crystal & space group & case & theory & result \\
\hline
LiScNiGe & F-43m & - & HSE06 & calculated least direct gap 1.32 eV; calculated band gap with spin-orbit coupling 0.87 eV \\
Bi₄Sc₅Te & No. 87 & - & r2SCAN+rVV10 & formation energy -0.96 eV/atom \\
MoTi₂CaN₄ & No. 194 & (101̄4)-oriented surface & r2SCAN & surface energy 1.12 J/m2 \\
tricalcium diphosphide & No. 206 & - & r2SCAN & bulk modulus 43 GPa \\